{"compound": "ScIrGa", "space_group": "P-62m", "system": "(10-10) surface, 18.2 Å film", "method": "r²SCAN+SOC", "calculated bandgap energy [eV]": 0.00}
{"compound": "L21 Ni2CuSb (110)", "system": "10.4 Å slab", "method": "r²SCAN", "calculated bandgap energy [eV]": 0.00}